| compound | space group | case | theory | remark | result | observed |
|---|---|---|---|---|---|---|
| NaLaZn2Cd2P4 | Pm | +2% uniaxial strain along [010] | DFT (PBEsol) | - | calculated energy band gap 0.60 eV | - |
| orthorhombic Ir3TiO8 | Cmmm | - | DFT (PBE) | - | formation energy per atom -1.33 eV/atom | - |
| trigonal NiPtFe | P3m1 | - | EAM (force field) | - | G_H 47.60 GPa; E_VRH 130.6 GPa; C11 272.6 GPa; C12 147.2 GPa; C13 109.1 GPa; C33 261.2 GPa | - |
| rhombohedral NbHf7C4 | R3m | - | DFT (PBE) | - | calculated energy band gap 0.00 eV | - |
| LaLuO3 | P3m1 | - | rSCAN | - | calculated lowest direct bandgap 4.934 eV | LaLuO3 (perovskite, Pnma): optical gap 5.6 eV |
| tetragonal ZrHfGe2O8 | I-4m2 | (001)-plane biaxial strain: -4.5%, cell clamped out of plane | DFT (PBEsol) | - | E_strain 79.02 meV per atom; average in-plane stress (σ_xx + σ_yy)/2 (tensile > 0) -26.60 GPa | - |
| spinel In2CdO4 | - | (110)-plane biaxial strain: -3%, cell clamped out of plane | GLLB-SC | - | calculated lowest direct bandgap 2.891 eV | - |
| tetragonal HfSnO2S | P4/mmm | pressurized to 2 GPa | HSE06@PBE | - | calculated lowest direct bandgap 1.208 eV | - |
| PbSe | - | sheet | optB88-vdW | - | calculated lowest direct bandgap 1.399 eV | - |
| monoclinic MgSnSiGeN4 | Cm | -1% isotropic strain within the (001) plane | DFT (PBEsol) | doubtful | direction-averaged hole mass m_h (harmonic mean) 0.601 mₑ | - |
| ZrTaCoSi2 | I-4m2 | -3% biaxial strain in the (001) plane, other dimensions held | DFT (PBEsol) | - | density of states N(E) averaged over approximately E_F ± 0.2 eV 0.750 states/eV per atom; spin polarization around the Fermi energy 3.81 %; maximum local spin moment 0.998 Bohr magnetons | - |
| AlYO3 | P3m1 | - | HSEsol | - | calculated energy band gap 4.71 eV | - |
| FeNi4 | C2/m | - | DFT (PBE) | - | calculated energy band gap 0.00 eV | - |
| rutile TiO2 | P42/mnm | -0.5% biaxial strain in the (001) plane | DFT (PBEsol) | - | out-of-plane strain ε_⊥ for the (001) orientation 0.335 % | - |
| trigonal V5PbGe6 | P3m1 | in the unit cell of PbSi5Ge6 | DFT (PBE) | doubtful | density of states N(E) averaged over approximately E_F ± 0.4 eV 0.836 states/eV per atom; spin polarization around the Fermi energy 12.26 %; maximum local spin moment 0.626 Bohr magnetons | - |
| monoclinic Pd2PtZrGe2 | P2/m | - | r2SCAN meta-GGA | doubtful: it includes the strain energy of another functional's geometry | formation energy per atom -0.50 eV/atom | - |